r2SCAN predicts that Re substituting for W in UWC2 (Pnma) (25% Re) has a density of states within about 0.4 eV of the Fermi level of 1.005 states/eV per atom.
LDA predicts that ordered Cd₁.₅Hg₂.₅BeSTe₄ (Pm) has a calculated band gap of 0.0 eV.
mTASK gives SmCu₂Sn₂ (P4/nmm) a magnetic moment of 1.2 μB/atom.
LDA gives a neutral In self-interstitial (Inᵢ) in In₂Te (P-3m1) (54-atom cell) (remark: doubtful) a density of states within about 0.4 eV of the Fermi level of 0.312 states/eV per atom.
r2SCAN predicts that a neutral Pt interstitial in Pt5B2 (P-1) (28-atom cell) has a density of states within about 0.4 eV of the Fermi level of 0.414 states/eV per atom.
r2SCAN gives a neutral N vacancy defect (Vac_{N}) (site 3 of 3) in Hf₄Zr₂CN₅ (C2/m) (36-atom cell, from the pure elements) (remark: doubtful) a formation energy of 3.5 eV.
DD-r²SCANH predicts that a Ta-on-Hf substitution (Ta_{Hf}) in MnHfF₆ (R-3) (1 in 4) (remark: doubtful) has a calculated widest gap near the Fermi level of 5.758 eV.
MVS gives ordered KIn₀.₅Ga₀.₅Te₂ (I-4) an electron effective mass of 0.44 m_e.